Q: What does rev-vdW-DF2 give for the band of the bend of OH bonded to Hf (mixed with the torsion of OH bonded to Si; one mode per cell) at the reacting site before the step O-HfCl2(OH)* + H2O → O-HfCl(OH)2* + HCl (earlier: HfCl4 binds at O-H and loses Cl as HCl, then H2O replaces the grafted group's Cl with OH, releasing HCl) on hydroxylated α-cristobalite SiO2(101) (single silanols, 4.9 OH/nm²) (1.6 nm² cell) (remark: not checked against measurements)?
A: The infrared band strength per cell for out-of-plane polarisation is 19 km/mol.